DFT results

TiW2Mn (F-43m), (110) surface, 10.8 Å film by optB86b-vdW -> magnetization M 0.18 μ_B/atom
ZrAuGa (Pnma) by N12 (remark: doubtful: it includes the strain energy of another functional's geometry) -> enthalpy of formation -0.67 eV atom⁻¹
La4PtSeS2 (P2/m), P-on-S substitution (PS) (site 1 of 2), 1 in 8 by hybrid DFT (HSE06) -> DOS near E_F (about ±0.4 eV) 0.509 states/eV per atom
Cs2Au2SnS4 (Fddd), neutral S vacancy defect (VS), 36-atom cell by PBE0 -> calculated widest band gap in the vicinity of the Fermi level 3.436 eV, calculated E_LUMO − E_HOMO 3.436 eV
Ti3MoRh2 (P-3m1), Ru-on-Rh substitution (RuRh) (next to 8 Ti), 1 in 12 by DFT (r2SCAN) -> substitutional energy 0.21 eV
Fe5WSi4 (P4/mmm), (110) face, 3.8 Å film by DFT-PBEsol (remark: doubtful) -> DOS near E_F (about ±0.2 eV) 0.833 states/eV per atom, degree of spin polarisation around E_F -43.90 %
Hf2NbVN4 (Cm), (010) surface, 7.8 Å film by optPBE-vdW -> work function 3.88 eV
ThZn4 (I4/mmm), (100) face, 4.2 Å film by DFT (r2SCAN) -> mean NN distance 2.668 angstrom, geometric slab thickness excluding atomic radii 2.516 angstrom, minimum atomic pair distance r_min 2.561 angstrom
Sc2VAlO6 (R3), Si substituting for Al, 1 in 4 by HSEsol (remark: doubtful: the run may have ended in a false, metastable or unconverged electronic or spin state) -> calculated widest band gap in the vicinity of the Fermi level 1.929 eV, calculated E_LUMO − E_HOMO 0.000 eV, highest spin moment of any atom 1.802 Bohr magnetons
ZrTi5C6 (C2/m), neutral C vacancy defect (VC) (site 1 of 2), 36-atom cell, from the pure elements by PET-MAD-S 1.6 (machine-learned potential) -> formation enthalpy 0.68 eV
RhCo2Ni (P4mm), (110) surface, 5.4 Å film by hybrid DFT (HSE06) (remark: doubtful: the cells may be in different spin or electronic states, so their differences needn't come from the stated change) -> magnetization M 1.54 μ_B/atom
TiMoS3Se (R3m), neutral interstitial O atom (O_i), 24-atom cell, from the pure elements by TM (remark: doubtful: it includes the strain energy of another functional's geometry) -> formation enthalpy -1.73 eV